{"formula": "orthorhombic GeSi3", "sg": "#44", "case": "+1% biaxial strain in the (010) plane", "xc": "LDA", "volume [Å³/atom]": 20.7}
{"formula": "tetragonal Sr2ZrNbO6", "sg": "#123", "xc": "MACE-MPA-0 (machine-learned potential)", "volume [Å³/atom]": 14.2}
{"formula": "orthorhombic BaTaInSi2", "sg": "#65", "xc": "PET-OMat-S (machine-learned potential)", "formation energy [eV/atom]": -0.02}
{"formula": "hexagonal Na2ZnMnO4", "sg": "#187", "xc": "SevenNet-l3i5 (machine-learned potential)", "remark": "without LO-TO splitting", "highest zone-center phonon frequency [cm-1]": 447}
{"formula": "tetragonal La2MoSbTe2", "sg": "#115", "xc": "PBE", "lattice constant a [Å]": 4.157, "lattice constant c [Å]": 10.21, "density [g/cm³]": 7.064, "mean distance to the nearest neighbour [Å]": 3.099}
{"formula": "monoclinic Ca4CSeI2", "sg": "#12", "case": "on the lattice of Ca4CTeI2", "xc": "revPBE", "calculated smallest direct gap [eV]": 1.138}
{"formula": "orthorhombic Pb2SnTiO6", "sg": "#25", "xc": "r2SCAN", "formation energy [eV/atom]": -2.05}
{"formula": "wurtzite cadmium(II) sulfide", "sg": "#186", "case": "started as wurtzite", "xc": "revPBE+D3(BJ)", "remark": "doubtful: it includes the strain energy of another functional's geometry", "energy relative to the P63mc structure [meV/atom]": -1.09}